crystal & symmetry & method & result & lab value \\
\hline
Sr$_2$HfAlO$_6$ & Fm$\bar{3}$m & HSE06 & lowest optical phonon frequency at Γ (imaginary shown as negative) 85.44 cm⁻¹ & - \\
Cd2Zn6S5Se3 & P3m1 & r²SCAN & harmonic mean of the directional hole effective masses 0.462 m₀ & - \\
TaV$_3$C$_4$ & Pm$\bar{3}$m & RPA@r2SCAN & heat of formation -0.51 eV atom⁻¹ & - \\
ordered Ba$_{0.8}$Ca$_{0.2}$Te & I4/mmm & DD-RSH-CAM & theoretical E$_g$^dir 2.648 eV & - \\
Ca4SeS5 & Cm & r²SCAN & lowest optical phonon frequency at Γ (imaginary shown as negative) 63.70 cm⁻¹; orientationally averaged electronic relative permittivity ε$_r$,∞ 6.613; long-wavelength refractive index n$_∞$ averaged over polarisation directions 2.572 & - \\
CrNiAuPd & Pmmm & SevenNet-0 (machine-learned potential) & volume per atom 14.5 Å^3/atom & - \\
δ-AuSn & P63/mmc & r²SCAN & cell length a 4.357 Å; unit-cell parameter c 5.595 Å; volumetric mass density 11.40 g/cm3; mean NN distance 2.838 Å; shortest Au–X distance (X any atom) 2.798 Å & a = 4.31, c = 5.5 Å (NiAs type, composition may deviate from nominal), density = 11.74 g/cm³ (δ, NiAs type) \\
SrSb$_3$ & C2/m & vdW-DF2 & DOS near E$_F$ (about ±0.4 eV) 0.314 states/eV per atom & - \\